First-principles data

The etch step (*O)SiF3 + Cl2(g) → *OCl + SiClF3(g) (Cl2 breaking the last Si-O back bond; once the site has reacted with 1 HF) on α-quartz SiO2(0001) with 9.7 F per nm² (1.44 nm² cell) was studied in r2SCAN+rVV10, where its length of the new O-Cl bond in the product equals 1.69 Å.